Simulation summary

[r2SCAN molecular dynamics] MoS2, recoiling S atom, 2H polytype, bonded to 3 Mo, 150-atom cell at 0 K, at r2SCAN+rVV10's lattice, kicked along [-0.11 -0.89 1 -0.55], 104° from pointing at a bonded neighbour, on a line that passes 1.1 Å from the S atom 4.7 Å ahead, one trajectory after a recoil of 14.3 eV: recoil atom displacement after 3.65 fs = 0.34 Å, recoil atom displacement after 6.15 fs = 0.56 Å, recoil atom displacement after 8.73 fs = 0.78 Å, recoil atom displacement after 12.81 fs = 1.12 Å, recoil atom displacement after 18.71 fs = 1.56 Å, recoil atom displacement after 26.84 fs = 2.12 Å
[r2SCAN molecular dynamics] gallium monophosphide (F-43m), struck P lattice atom, E_PKA = 15.7 eV, one run, T = 0 K, 144 atoms, CN = 4 (Ga), initial velocity ≈3° off [110] and 33° off the PKA→bonded neighbor vector, impact parameter b = 0.2 Å to P 3.9 Å ahead: recoil atom displacement after 437.97 fs = 2.62 Å, recoil atom displacement after 650.37 fs = 2.42 Å